Calculated properties

The 24 Zn atoms in low-density a-InGaZnO$_{4}$ (ρ = 5.24 g/cm³) (defect-free, quenched sample 8) was studied in r²SCAN (remark: such values missed their lab check; a learned potential made the glass), where its mean size of the quadrupole coupling C_Q of ⁶⁷Zn (over all) equals 26.1 MHz and its mean size of the quadrupole coupling C_Q of ⁶⁷Zn (over the 22 bonded to 4 O) equals 23.6 MHz.